DFT results

1. Cs<sub>3</sub>Mo<sub>12</sub>O<sub>36</sub>(AsO<sub>4</sub>) [I23, #197]: r²SCAN+U flatness of the equilibrium shape 1, elongation of the equilibrium shape 1